Calculated properties

- gaseous Ta(OMe), name: methoxotantalum: binary-encounter-Bethe (BEB) theory on G0W0 levels//ωB97X-D3(BJ) (remark: not checked against measurements) total electron-impact ionization cross section at 8 eV 1.06 Å², total electron-impact ionization cross section at 10 eV 2.64 Å², total electron-impact ionization cross section at 12 eV 3.91 Å², total electron-impact ionization cross section at 15 eV 5.65 Å², total electron-impact ionization cross section at 20 eV 7.95 Å², total electron-impact ionization cross section at 30 eV 10.6 Å²
- gaseous Sc(NMe2)3, name: tris(dimethylamido)scandium: binary-encounter-Bethe (BEB) theory on G0W0 levels//ωB97X-D3(BJ) (remark: not checked against measurements) total electron-impact ionization cross section at 8 eV 0.0471 Å², total electron-impact ionization cross section at 10 eV 1.22 Å², total electron-impact ionization cross section at 12 eV 2.72 Å², total electron-impact ionization cross section at 15 eV 5.77 Å², total electron-impact ionization cross section at 20 eV 12.6 Å², total electron-impact ionization cross section at 30 eV 22.1 Å²
- gaseous Fe(dmbd), name: (2,3-dimethylbutadiene)iron: binary-encounter-Bethe (BEB) theory on G0W0 levels//ωB97X-D3(BJ) (remark: not checked against measurements) total electron-impact ionization cross section at 8 eV 0.377 Å², total electron-impact ionization cross section at 10 eV 1.19 Å², total electron-impact ionization cross section at 12 eV 2.17 Å², total electron-impact ionization cross section at 15 eV 4.36 Å², total electron-impact ionization cross section at 20 eV 8.73 Å², total electron-impact ionization cross section at 30 eV 14.9 Å²
- gaseous RuEt, name: ethylruthenium: binary-encounter-Bethe (BEB) theory on G0W0 levels//ωB97X-D3(BJ) (remark: not checked against measurements; a species has a lower, rearranged form) total electron-impact ionization cross section at 8 eV 0.327 Å², total electron-impact ionization cross section at 10 eV 1.33 Å², total electron-impact ionization cross section at 12 eV 2.60 Å², total electron-impact ionization cross section at 15 eV 4.73 Å², total electron-impact ionization cross section at 20 eV 7.94 Å², total electron-impact ionization cross section at 30 eV 11.9 Å²
- gaseous InMe(Me-amd), name: (N,N'-dimethylacetamidinato)(methyl)indium: binary-encounter-Bethe (BEB) theory on G0W0 levels//ωB97X-D3(BJ) (remark: not checked against measurements) total electron-impact ionization cross section at 8 eV 0.301 Å², total electron-impact ionization cross section at 10 eV 1.17 Å², total electron-impact ionization cross section at 12 eV 2.32 Å², total electron-impact ionization cross section at 15 eV 4.74 Å², total electron-impact ionization cross section at 20 eV 9.82 Å², total electron-impact ionization cross section at 30 eV 17.1 Å²
- gaseous IrMe2, name: dimethyliridium: binary-encounter-Bethe (BEB) theory on Hartree-Fock orbitals with an ωB97M-V threshold (remark: not checked against measurements) total electron-impact ionization cross section at 8 eV 0.00557 Å², total electron-impact ionization cross section at 10 eV 0.410 Å², total electron-impact ionization cross section at 12 eV 1.18 Å², total electron-impact ionization cross section at 15 eV 2.75 Å²
- gaseous YCl2(NiPr2), name: dichloro(diisopropylamido)yttrium: binary-encounter-Bethe (BEB) theory on Hartree-Fock orbitals with an ωB97M-V threshold (remark: not checked against measurements) total electron-impact ionization cross section at 8 eV 0.00541 Å², total electron-impact ionization cross section at 10 eV 0.400 Å², total electron-impact ionization cross section at 12 eV 0.888 Å², total electron-impact ionization cross section at 15 eV 3.63 Å², total electron-impact ionization cross section at 20 eV 9.68 Å², total electron-impact ionization cross section at 30 eV 18.4 Å²
- gaseous VEt4, name: tetraethylvanadium: binary-encounter-Bethe (BEB) theory on G0W0 levels//ωB97X-D3(BJ) (remark: not checked against measurements) total electron-impact ionization cross section at 8 eV 0.0276 Å², total electron-impact ionization cross section at 10 eV 0.566 Å², total electron-impact ionization cross section at 12 eV 1.70 Å², total electron-impact ionization cross section at 15 eV 4.94 Å², total electron-impact ionization cross section at 20 eV 11.9 Å², total electron-impact ionization cross section at 30 eV 21.5 Å²